[HSE06] BaCaPb4 in Pnma, +3% biaxial strain in the (010) plane: calculated band gap Eg = 0.00 eV
[OFR2] SnAl2GeP4 in Fmm2: calculated band gap Eg = 0.00 eV